Simulation summary

Compound & Space group & Case & Method & Result \\
\hline
trigonal Al$_{3}$Rh$_{2}$ & P$\bar{3}$m1 & - & HISS & calculated bandgap energy 0.00 eV \\
Sc6ZnSe5 & C2/m & (010) surface, 5.7 Å film & HISS & DOS within ~0.2 eV of E$_{F}$ 0.432 states/eV per atom \\